First-principles data

monoclinic hafnium(IV) oxide (space group P2_1/c), As dopant on an O site, 4-coordinate O site, mean O–Hf bond length 2.20 Å, spin-only moments 0 μB (charge +5) and 1 μB (charge +4), charge +5 in a higher-lying local minimum / HSE06 hybrid DFT (remark: it has rearranged away from the named sites; one charge is never the lowest (negative U); an unsure charge correction; the host also self-traps holes; such energies were too low in their lab check) / vertical photoionisation energy for hole release from charge state +5: 4.34 eV
β-trisilicon tetranitride (space group P6_3/m), interstitial Fe atom, spin-polarized, total moment 2 μB at charge state 0 and 3 μB at charge state -1, not the lowest-energy structure but a metastable one at charge state -1 / r2SCAN meta-GGA (remark: such energies were too low in their lab check) / vertical excitation energy from the defect level to the CBM, initial charge state -1: 2.27 eV / vertical photoluminescence energy for hole capture at charge -1: 2.72 eV
α-Al2O3 (space group R-3c), Ru on Al's site, net spin 0 μB at charge -1 and 1 μB at charge -2 / HSE06 hybrid DFT (remark: one charge is never the lowest (negative U); such energies were too low in their lab check) / vertical excitation energy from the defect level to the CBM, initial charge state -2: 2.00 eV / vertical photoluminescence energy for hole capture at charge -2: 6.11 eV
quartz (silicon(IV) oxide) (space group P3_221), P dopant on a Si site, net spin moment: 0 μB for charge +1, 1 μB for charge 0 / r2SCAN meta-GGA (remark: one charge is never the lowest (negative U); such energies were too low in their lab check) / vertical excitation energy from the defect level to the CBM, initial charge state 0: 4.82 eV / vertical photoluminescence energy for hole capture at charge 0: 1.78 eV
bixbyite diindium trioxide (space group Ia-3), Cu dopant on an In site, 6-coordinate In site, mean In–O bond length 2.18 Å, spin-only moments 2 μB (charge 0) and 1 μB (charge -1), charge -1 in a higher-lying local minimum / HSE06 hybrid DFT (remark: such energies were too low in their lab check) / vertical excitation energy from the defect level to the CBM, initial charge state -1: 1.78 eV
wurtzite GaN (space group P63mc), Ti on Ga's site, net spin 0 μB at charge +1 and 1 μB at charge 0 / HSE06 hybrid DFT (remark: such energies were too low in their lab check) / vertical excitation energy from the defect level to the CBM, initial charge state 0: 0.97 eV / vertical photoluminescence energy for hole capture at charge 0: 2.24 eV
diamond cubic Si (space group Fd-3m), Mo on Si's site, net spin 2 μB at charge 0 and 1 μB at charge -1 / HSE06 hybrid DFT (remark: such energies were too low in their lab check) / vertical excitation energy from the defect level to the CBM, initial charge state -1: 0.09 eV / vertical photoluminescence energy for hole capture at charge -1: 1.05 eV
argutite (germanium(IV) oxide), Ti dopant on a Ge site, net spin moment: 0 μB for charge 0, 1 μB for charge -1 / r2SCAN meta-GGA (remark: one charge would lose its carrier to a band; such energies were too low in their lab check) / vertical excitation energy from the defect level to the CBM, initial charge state -1: 0.28 eV / vertical photoluminescence energy for hole capture at charge -1: 2.23 eV
monoclinic zirconium(IV) oxide (space group P2_1/c), Cr dopant on a Zr site, net spin moment: 1 μB for charge +1, 2 μB for charge 0 / DD-r2SCAN (remark: the host also self-traps holes; such values missed their lab check) / vertical photoionisation energy for hole release from charge state +1: 2.36 eV
4H-SiC (space group P63mc), interstitial Co, net spin 2 μB at charge +1 and 1 μB at charge 0, in a metastable form at charge 0 / HISS (remark: one charge is never the lowest (negative U); a lower electronic state was found; such values missed their lab check) / vertical excitation energy from the defect level to the CBM, initial charge state 0: 1.97 eV / vertical photoluminescence energy for hole capture at charge 0: 1.71 eV
indium gallium zinc oxide (space group P2/m), oxygen–indium divacancy, cation-ordered, In site with 6 O neighbours (mean 2.19 Å) and O site with 3 In + 1 Zn neighbours (mean 2.12 Å), moment 1 μB in charge state +2 and 2 μB in charge state +1, metastable configuration at charge +1 / HSE06 hybrid DFT (remark: one charge is never the lowest (negative U); such energies were too low in their lab check) / vertical excitation energy from the defect level to the CBM, initial charge state +1: 1.03 eV / vertical photoluminescence energy for hole capture at charge +1: 1.99 eV
zinc-blende SiGe (space group F-43m), Pd on Si's site, an ordered alloy, net spin 1 μB at charge -1 and 0 μB at charge -2 / HISS (remark: the spin is unsure; such values missed their lab check) / vertical excitation energy from the defect level to the CBM, initial charge state -2: 0.28 eV / vertical photoluminescence energy for hole capture at charge -2: 1.07 eV
zinc-blende gallium monoarsenide, complex formed by an As vacancy and a Si dopant on a Ga site, net spin moment: 0 μB for charge 0, 1 μB for charge -1 / r2SCAN meta-GGA (remark: the same atoms are lower as another defect; such energies were too low in their lab check) / vertical excitation energy from the defect level to the CBM, initial charge state -1: 0.39 eV / vertical photoluminescence energy for hole capture at charge -1: 0.57 eV
hafnium zirconate (space group Pc), W dopant on a Hf site, net spin moment: 2 μB for charge 0, 3 μB for charge -1 / HSE06 hybrid DFT (remark: such energies were too low in their lab check) / vertical excitation energy from the defect level to the CBM, initial charge state -1: 2.27 eV
monoclinic gallium sesquioxide, O vacancy, 4-coordinate O site, mean O–Ga bond length 2.01 Å, spin-only moments 0 μB (charge +2) and 1 μB (charge +1), charge +1 in a higher-lying local minimum / DD-r2SCAN (remark: one charge is never the lowest (negative U); such values missed their lab check) / vertical excitation energy from the defect level to the CBM, initial charge state +1: 2.12 eV